First-principles data

| Formula | Space group | Theory | Result | measured |
|---|---|---|---|---|
| Nb₂Si | P6₂22 | r2SCAN | density 7.26 g cm⁻³; E_compound − E_competing phases 28 meV/atom; cohesion energy 6.47 eV atom⁻¹; density of states at the Fermi level 0.63 per eV per atom | - |
| Tb₆Zr₆N₁₁ | C2/m | r2SCAN | density 8.53 g cm⁻³; E_compound − E_competing phases 20 meV/atom; density of states at the Fermi level 0.20 per eV per atom | - |
| HfZr₂C₃ | Immm | r2SCAN | density 8.53 g cm⁻³; E_compound − E_competing phases 4 meV/atom; cohesion energy 7.79 eV atom⁻¹; density of states at the Fermi level 0.13 per eV per atom | - |
| Mn₃Al₄Si₃ | Im-3m | r2SCAN | density 3.96 g cm⁻³; E_compound − E_competing phases 386 meV/atom; cohesion energy 3.71 eV atom⁻¹; density of states at the Fermi level 0.50 per eV per atom | - |
| Dy₂W₃O₁₂ | R-3c | r2SCAN | density 4.76 g cm⁻³; E_compound − E_competing phases 25 meV/atom | Dy2W3O12 (C2/c): density = 7690 kg/m³ |
| Al₈O₇Cl₈ | P2₁/m | r2SCAN+rVV10 | density 2.91 g cm⁻³; E_compound − E_competing phases 46 meV/atom; cohesion energy 5.15 eV atom⁻¹ | - |
| TaCo | Pnma | r2SCAN | density 14.01 g cm⁻³; E_compound − E_competing phases 69 meV/atom; cohesion energy 6.48 eV atom⁻¹; density of states at the Fermi level 0.34 per eV per atom | - |
| Cs₃Al₃Sb₄ | P2₁/c | r2SCAN | density 4.23 g cm⁻³; E_compound − E_competing phases 23 meV/atom; cohesion energy 2.78 eV atom⁻¹ | - |
| Ni₁₆USi₇O₃₂ | P-43m | r2SCAN+U | density 5.76 g cm⁻³; E_compound − E_competing phases 38 meV/atom | - |
| VMoO5 | Pnma | r2SCAN | density 4.07 g cm⁻³; E_compound − E_competing phases 48 meV/atom; cohesion energy 5.78 eV atom⁻¹ | - |
| KBa15Fe8S32 | Cm | r2SCAN+rVV10 | density 4.16 g cm⁻³; E_compound − E_competing phases 40 meV/atom; cohesion energy 4.65 eV atom⁻¹; density of states at the Fermi level 0.16 per eV per atom | - |
| WFeB₂ | Pmc2₁ | r2SCAN | density 11.60 g cm⁻³; density of states at the Fermi level 0.44 per eV per atom | - |
| NaLiTlMgSbSe₄ | R3m | r2SCAN | density 5.05 g cm⁻³; E_compound − E_competing phases 26 meV/atom; cohesion energy 3.08 eV atom⁻¹ | - |
| ZnGa₂₆N₂₇ | F-43m | r2SCAN | density 6.09 g cm⁻³; E_compound − E_competing phases 31 meV/atom; cohesion energy 4.39 eV atom⁻¹; density of states at the Fermi level 0.19 per eV per atom | - |
| CsCu₃O₄ | Cmmm | r2SCAN | density 4.42 g cm⁻³; E_compound − E_competing phases 63 meV/atom; cohesion energy 3.86 eV atom⁻¹; density of states at the Fermi level 0.03 per eV per atom | - |
| MgNb₈Ge₄C₆ | P2/m | r2SCAN | density 6.74 g cm⁻³; cohesion energy 6.50 eV atom⁻¹; density of states at the Fermi level 0.364 per eV per atom | - |
| V₃Te | Pm-3n | r2SCAN | density 8.00 g cm⁻³; E_compound − E_competing phases 130 meV/atom; cohesion energy 4.26 eV atom⁻¹; density of states at the Fermi level 0.61 per eV per atom | - |
| LaNb₃O₉ | C2/m | r2SCAN | density 5.07 g cm⁻³; E_compound − E_competing phases 26 meV/atom; cohesion energy 6.87 eV atom⁻¹ | - |
| Na₂Mg₃W₅N₁₀ | R3m | r2SCAN | density 9.57 g cm⁻³; E_compound − E_competing phases -2 meV/atom; cohesion energy 5.63 eV atom⁻¹; density of states at the Fermi level 0.15 per eV per atom | - |
| ordered Ga₀.₂₅Al₀.₇₅P | P2₁/c | r2SCAN+rVV10 | density 2.75 g cm⁻³; E_compound − E_competing phases 51 meV/atom; cohesion energy 4.19 eV atom⁻¹ | - |
| TiNi₂Pd | P4/mmm | r2SCAN | density 8.98 g cm⁻³; E_compound − E_competing phases 55 meV/atom; cohesion energy 5.00 eV atom⁻¹; density of states at the Fermi level 0.23 per eV per atom | - |
| Y5W4Mo2O26 | P-1 | r2SCAN+U | density 5.56 g cm⁻³; E_compound − E_competing phases 63 meV/atom | - |
| TiTaAl₂ | P4/mmm | OFR2 | density 7.34 g cm⁻³; density of states at the Fermi level 0.57 per eV per atom | - |
| RbSr₂GdSn₁₂O₁₆ | P3 | r2SCAN | density 5.81 g cm⁻³; E_compound − E_competing phases 88 meV/atom; cohesion energy 4.68 eV atom⁻¹ | - |
| Ti₃TaN₄ | Pm-3m | r2SCAN+rVV10 | density 8.10 g cm⁻³; E_compound − E_competing phases 62 meV/atom; cohesion energy 7.10 eV atom⁻¹; density of states at the Fermi level 0.42 per eV per atom | - |
| ordered CuIn₀.₂₅Ga₂.₇₅As₂S₂ | P-4m2 | r2SCAN | density 4.93 g cm⁻³; E_compound − E_competing phases 27 meV/atom; cohesion energy 3.53 eV atom⁻¹ | - |
| β-NbPd3 | Pmmn | r2SCAN | density 11.20 g cm⁻³; E_compound − E_competing phases -45 meV/atom; cohesion energy 5.12 eV atom⁻¹; density of states at the Fermi level 0.40 per eV per atom | - |
| YTa₄C₅ | I4/m | r2SCAN | density 12.27 g cm⁻³; E_compound − E_competing phases 55 meV/atom; cohesion energy 8.02 eV atom⁻¹; density of states at the Fermi level 0.26 per eV per atom | - |
| AlTi₁₅O₃₂ | I-4m2 | HSE06 | density 3.88 g cm⁻³; E_compound − E_competing phases 45 meV/atom | - |
| garnet-type Ca₃In₂Si₃O₁₂ | - | r2SCAN | density 4.44 g cm⁻³; E_compound − E_competing phases -19 meV/atom; cohesion energy 5.90 eV atom⁻¹ | - |
| ordered Ta₀.₇₅Nb₀.₂₅As | Pmm2 | r2SCAN | density 11.16 g cm⁻³; E_compound − E_competing phases -1 meV/atom; cohesion energy 5.90 eV atom⁻¹; density of states at the Fermi level 0.04 per eV per atom | - |
| La₂MnHfO₆ | P2₁/c | r2SCAN+U | density 7.37 g cm⁻³; E_compound − E_competing phases -2 meV/atom | - |